SnSi4Ge5 [Cm], neutral Ge vacancy (next to 4 Si), 30-atom cell, from the pure elements
functional: PBEsol
remark: doubtful
defect formation energy: 1.83 eV